{"formula": "In3AsS3", "sg": "Cm, No. 8", "xc": "r²SCAN and r²SCAN+rVV10", "remark": "signs depend on the cell's orientation", "electrons' part of the Pockels coefficient (r42) [pm/V]": 2.37, "electrons' part of the Pockels coefficient (r11) [pm/V]": -3.59, "electrons' part of the Pockels coefficient (r23) [pm/V]": 2.15, "electrons' part of the Pockels coefficient (r62) [pm/V]": -0.73, "electrons' part of the Pockels coefficient (r53) [pm/V]": 1.68, "electrons' part of the Pockels coefficient (r51) [pm/V]": -1.51}
{"formula": "AgInSnTe4", "sg": "I-4, No. 82", "xc": "r²SCAN and r²SCAN+rVV10", "remark": "signs depend on the cell's orientation", "electrons' part of the Pockels coefficient (r41) [pm/V]": -7.23, "electrons' part of the Pockels coefficient (r63) [pm/V]": -7.36, "electrons' part of the Pockels coefficient (r51) [pm/V]": 3.66, "electrons' part of the Pockels coefficient (r13) [pm/V]": 3.72}
{"formula": "Zn3BeS4", "sg": "P-43m, No. 215", "xc": "r2SCAN meta-GGA", "remark": "signs depend on the cell's orientation", "electrons' part of the Pockels coefficient (r41) [pm/V]": -0.99}
{"formula": "cesium tetrafluoroarsenate(III) (CsAsF4)", "sg": "P2_1, No. 4", "xc": "r2SCAN meta-GGA", "remark": "signs depend on the cell's orientation", "electrons' part of the Pockels coefficient (r22) [pm/V]": 0.30, "electrons' part of the Pockels coefficient (r43) [pm/V]": 0.31, "electrons' part of the Pockels coefficient (r12) [pm/V]": -0.04, "electrons' part of the Pockels coefficient (r32) [pm/V]": 0.31, "electrons' part of the Pockels coefficient (r41) [pm/V]": 0.00, "electrons' part of the Pockels coefficient (r63) [pm/V]": -0.02}
{"formula": "YCuS2", "sg": "P2_12_12_1, No. 19", "xc": "r2SCAN meta-GGA", "remark": "signs depend on the cell's orientation", "electrons' part of the Pockels coefficient (r63) [pm/V]": -0.20, "electrons' part of the Pockels coefficient (r52) [pm/V]": -0.20, "electrons' part of the Pockels coefficient (r41) [pm/V]": -0.17}
{"formula": "VRhSn", "sg": "F-43m, No. 216", "xc": "r2SCAN meta-GGA", "remark": "signs depend on the cell's orientation", "electrons' part of the Pockels coefficient (r41) [pm/V]": -1.47}
{"formula": "MgScO(BO3)", "sg": "Pmc2_1, No. 26", "xc": "r2SCAN meta-GGA", "remark": "signs depend on the cell's orientation", "electrons' part of the Pockels coefficient (r33) [pm/V]": -0.73, "electrons' part of the Pockels coefficient (r51) [pm/V]": 0.62, "electrons' part of the Pockels coefficient (r42) [pm/V]": -0.20, "electrons' part of the Pockels coefficient (r13) [pm/V]": 0.62, "electrons' part of the Pockels coefficient (r23) [pm/V]": -0.19}
{"formula": "Cu2InAlSe3S", "sg": "P1, No. 1", "xc": "r2SCAN meta-GGA", "remark": "signs depend on the cell's orientation", "electrons' part of the Pockels coefficient (r52) [pm/V]": -0.77, "electrons' part of the Pockels coefficient (r63) [pm/V]": -0.75, "electrons' part of the Pockels coefficient (r41) [pm/V]": -0.75, "electrons' part of the Pockels coefficient (r23) [pm/V]": 1.71, "electrons' part of the Pockels coefficient (r42) [pm/V]": 1.73, "electrons' part of the Pockels coefficient (r51) [pm/V]": -1.15}
{"formula": "beta-silver cadmium iodide", "sg": "I-42m, No. 121", "xc": "r²SCAN and r²SCAN+rVV10", "remark": "signs depend on the cell's orientation", "electrons' part of the Pockels coefficient (r41) [pm/V]": 1.91, "electrons' part of the Pockels coefficient (r63) [pm/V]": 1.92}
{"formula": "Li2CdGeS4", "sg": "Pmn2_1, No. 31", "xc": "r2SCAN meta-GGA", "remark": "signs depend on the cell's orientation", "electrons' part of the Pockels coefficient (r33) [pm/V]": -2.01, "electrons' part of the Pockels coefficient (r23) [pm/V]": 1.07, "electrons' part of the Pockels coefficient (r51) [pm/V]": 0.76, "electrons' part of the Pockels coefficient (r42) [pm/V]": 0.99, "electrons' part of the Pockels coefficient (r13) [pm/V]": 0.74}
{"formula": "ordered SnSe0.5S0.5", "sg": "Pmn2_1, No. 31", "xc": "r²SCAN and r²SCAN+rVV10", "remark": "signs depend on the cell's orientation", "electrons' part of the Pockels coefficient (r33) [pm/V]": 0.19, "electrons' part of the Pockels coefficient (r51) [pm/V]": 0.47, "electrons' part of the Pockels coefficient (r13) [pm/V]": 0.41, "electrons' part of the Pockels coefficient (r23) [pm/V]": 0.08, "electrons' part of the Pockels coefficient (r42) [pm/V]": 0.09}
{"formula": "BaAl2O(BO3)2", "sg": "R32, No. 155", "xc": "r2SCAN meta-GGA", "remark": "signs depend on the cell's orientation", "electrons' part of the Pockels coefficient (r11) [pm/V]": 0.73, "electrons' part of the Pockels coefficient (r41) [pm/V]": 0.00}
{"formula": "wurtzite MgTe", "sg": "P63mc", "xc": "r²SCAN and r²SCAN+rVV10", "remark": "signs depend on the cell's orientation", "electrons' part of the Pockels coefficient (r33) [pm/V]": -1.48, "electrons' part of the Pockels coefficient (r51) [pm/V]": 0.79, "electrons' part of the Pockels coefficient (r13) [pm/V]": 0.81}
{"formula": "BaSc2F8", "sg": "C2, No. 5", "xc": "r2SCAN meta-GGA", "remark": "signs depend on the cell's orientation", "electrons' part of the Pockels coefficient (r43) [pm/V]": 0.27, "electrons' part of the Pockels coefficient (r22) [pm/V]": -0.47, "electrons' part of the Pockels coefficient (r41) [pm/V]": -0.23, "electrons' part of the Pockels coefficient (r32) [pm/V]": 0.27, "electrons' part of the Pockels coefficient (r52) [pm/V]": -0.22, "electrons' part of the Pockels coefficient (r12) [pm/V]": 0.06}
{"formula": "SrGe4O9", "sg": "P321, No. 150", "xc": "r2SCAN meta-GGA", "remark": "signs depend on the cell's orientation", "electrons' part of the Pockels coefficient (r41) [pm/V]": 0.00, "electrons' part of the Pockels coefficient (r11) [pm/V]": 0.06}
{"formula": "CaSnO2S", "sg": "P4mm", "xc": "r2SCAN meta-GGA", "remark": "signs depend on the cell's orientation", "electrons' part of the Pockels coefficient (r33) [pm/V]": 2.35, "electrons' part of the Pockels coefficient (r13) [pm/V]": 1.39, "electrons' part of the Pockels coefficient (r51) [pm/V]": 1.18}
{"formula": "BaMg2Al2N4", "sg": "Cm, No. 8", "xc": "r2SCAN meta-GGA", "remark": "signs depend on the cell's orientation", "electrons' part of the Pockels coefficient (r62) [pm/V]": -1.13, "electrons' part of the Pockels coefficient (r21) [pm/V]": -1.20, "electrons' part of the Pockels coefficient (r33) [pm/V]": 0.67, "electrons' part of the Pockels coefficient (r31) [pm/V]": 0.42, "electrons' part of the Pockels coefficient (r53) [pm/V]": 0.41, "electrons' part of the Pockels coefficient (r11) [pm/V]": 0.70}
{"formula": "Zn(N3)2", "sg": "C2", "xc": "r2SCAN meta-GGA", "remark": "signs depend on the cell's orientation", "electrons' part of the Pockels coefficient (r22) [pm/V]": -0.75, "electrons' part of the Pockels coefficient (r43) [pm/V]": -0.04, "electrons' part of the Pockels coefficient (r52) [pm/V]": 0.03, "electrons' part of the Pockels coefficient (r12) [pm/V]": 0.87, "electrons' part of the Pockels coefficient (r63) [pm/V]": 0.02, "electrons' part of the Pockels coefficient (r41) [pm/V]": 0.03}
{"formula": "Mg2ZrSnO6", "sg": "R3, No. 146", "xc": "r2SCAN meta-GGA", "remark": "signs depend on the cell's orientation", "electrons' part of the Pockels coefficient (r33) [pm/V]": 1.26, "electrons' part of the Pockels coefficient (r13) [pm/V]": -0.20, "electrons' part of the Pockels coefficient (r22) [pm/V]": -0.46, "electrons' part of the Pockels coefficient (r11) [pm/V]": 0.21, "electrons' part of the Pockels coefficient (r41) [pm/V]": 0.00, "electrons' part of the Pockels coefficient (r51) [pm/V]": -0.20}
{"formula": "Sr2MgAsP", "sg": "Cmc21", "xc": "r²SCAN and r²SCAN+rVV10", "remark": "signs depend on the cell's orientation", "electrons' part of the Pockels coefficient (r33) [pm/V]": -0.08, "electrons' part of the Pockels coefficient (r23) [pm/V]": 0.36, "electrons' part of the Pockels coefficient (r42) [pm/V]": 0.34, "electrons' part of the Pockels coefficient (r13) [pm/V]": 0.08, "electrons' part of the Pockels coefficient (r51) [pm/V]": 0.08}
{"formula": "Sc3GaO6", "sg": "Cmc2_1, No. 36", "xc": "r2SCAN meta-GGA", "remark": "signs depend on the cell's orientation", "electrons' part of the Pockels coefficient (r33) [pm/V]": 0.57, "electrons' part of the Pockels coefficient (r23) [pm/V]": -0.26, "electrons' part of the Pockels coefficient (r13) [pm/V]": -0.35, "electrons' part of the Pockels coefficient (r51) [pm/V]": -0.34, "electrons' part of the Pockels coefficient (r42) [pm/V]": -0.25}
{"formula": "LuScO3", "sg": "P63cm", "xc": "r2SCAN meta-GGA", "remark": "signs depend on the cell's orientation", "electrons' part of the Pockels coefficient (r33) [pm/V]": -0.25, "electrons' part of the Pockels coefficient (r13) [pm/V]": 0.12, "electrons' part of the Pockels coefficient (r51) [pm/V]": 0.11}
{"formula": "AgPd(BF4)F2", "sg": "P1, No. 1", "xc": "r2SCAN meta-GGA", "remark": "signs depend on the cell's orientation", "electrons' part of the Pockels coefficient (r22) [pm/V]": -11.9, "electrons' part of the Pockels coefficient (r42) [pm/V]": 9.03, "electrons' part of the Pockels coefficient (r12) [pm/V]": 0.54, "electrons' part of the Pockels coefficient (r51) [pm/V]": 5.42, "electrons' part of the Pockels coefficient (r11) [pm/V]": 6.49, "electrons' part of the Pockels coefficient (r62) [pm/V]": 4.96}
{"formula": "Er3CuSiS7", "sg": "P6_3, No. 173", "xc": "r2SCAN meta-GGA", "remark": "signs depend on the cell's orientation", "electrons' part of the Pockels coefficient (r33) [pm/V]": -0.62, "electrons' part of the Pockels coefficient (r13) [pm/V]": -0.03, "electrons' part of the Pockels coefficient (r51) [pm/V]": -0.04, "electrons' part of the Pockels coefficient (r41) [pm/V]": 0.00}
{"formula": "Zr2TiSnO8", "sg": "P2", "xc": "r2SCAN meta-GGA", "remark": "signs depend on the cell's orientation", "electrons' part of the Pockels coefficient (r22) [pm/V]": -0.63, "electrons' part of the Pockels coefficient (r43) [pm/V]": -0.35, "electrons' part of the Pockels coefficient (r32) [pm/V]": -0.32, "electrons' part of the Pockels coefficient (r61) [pm/V]": -0.04, "electrons' part of the Pockels coefficient (r12) [pm/V]": -0.04, "electrons' part of the Pockels coefficient (r41) [pm/V]": 0.08}
{"formula": "Al7BN8", "sg": "Cm, No. 8", "xc": "r2SCAN meta-GGA", "remark": "signs depend on the cell's orientation", "electrons' part of the Pockels coefficient (r11) [pm/V]": -0.67, "electrons' part of the Pockels coefficient (r62) [pm/V]": 0.05, "electrons' part of the Pockels coefficient (r21) [pm/V]": 0.05, "electrons' part of the Pockels coefficient (r42) [pm/V]": 0.02, "electrons' part of the Pockels coefficient (r53) [pm/V]": 0.00, "electrons' part of the Pockels coefficient (r31) [pm/V]": 0.00}
{"formula": "Ba3(BO3)(PO4)", "sg": "P6_3mc, No. 186", "xc": "r2SCAN meta-GGA", "remark": "signs depend on the cell's orientation", "electrons' part of the Pockels coefficient (r13) [pm/V]": 0.23, "electrons' part of the Pockels coefficient (r33) [pm/V]": 0.24, "electrons' part of the Pockels coefficient (r51) [pm/V]": 0.24}
{"formula": "calcium gallate (CaGa2O4)", "sg": "Pna2_1, No. 33", "xc": "r2SCAN meta-GGA", "remark": "signs depend on the cell's orientation", "electrons' part of the Pockels coefficient (r13) [pm/V]": -0.04, "electrons' part of the Pockels coefficient (r23) [pm/V]": 0.08, "electrons' part of the Pockels coefficient (r42) [pm/V]": 0.07, "electrons' part of the Pockels coefficient (r33) [pm/V]": -0.16, "electrons' part of the Pockels coefficient (r51) [pm/V]": -0.04}
{"formula": "BiGaO3", "sg": "R3c, No. 161", "xc": "r2SCAN meta-GGA", "remark": "signs depend on the cell's orientation", "electrons' part of the Pockels coefficient (r51) [pm/V]": 1.01, "electrons' part of the Pockels coefficient (r33) [pm/V]": 0.46, "electrons' part of the Pockels coefficient (r13) [pm/V]": 0.96, "electrons' part of the Pockels coefficient (r22) [pm/V]": 0.45}
{"formula": "CaYAsSe", "sg": "R3m, No. 160", "xc": "r²SCAN and r²SCAN+rVV10", "remark": "signs depend on the cell's orientation", "electrons' part of the Pockels coefficient (r22) [pm/V]": -1.27, "electrons' part of the Pockels coefficient (r13) [pm/V]": 0.45, "electrons' part of the Pockels coefficient (r33) [pm/V]": -0.09, "electrons' part of the Pockels coefficient (r51) [pm/V]": 0.52}
{"formula": "Ag2GaAlS4", "sg": "I-4", "xc": "r2SCAN meta-GGA", "remark": "signs depend on the cell's orientation", "electrons' part of the Pockels coefficient (r41) [pm/V]": -1.10, "electrons' part of the Pockels coefficient (r63) [pm/V]": -1.03, "electrons' part of the Pockels coefficient (r51) [pm/V]": 0.57, "electrons' part of the Pockels coefficient (r13) [pm/V]": 0.54}
{"formula": "Ca3P4", "sg": "Fdd2, No. 43", "xc": "r2SCAN meta-GGA", "remark": "signs depend on the cell's orientation", "electrons' part of the Pockels coefficient (r51) [pm/V]": -0.67, "electrons' part of the Pockels coefficient (r33) [pm/V]": -0.11, "electrons' part of the Pockels coefficient (r13) [pm/V]": -0.51, "electrons' part of the Pockels coefficient (r23) [pm/V]": 1.50, "electrons' part of the Pockels coefficient (r42) [pm/V]": 1.60}